compound & symmetry & system & method & atomic volume [Å3/atom] \\
\hline
CoNiCu$_{2}$ & P4mm & ε$_{biax}$ = -1.2% in the (001) plane & PET-OMat-S (machine-learned potential) & 11.2 \\
Be$_{3}$Cd$_{2}$Zn$_{2}$S$_{7}$ & R3m & - & MACE-MPA-0+D3(BJ) (machine-learned potential) & 18.4 \\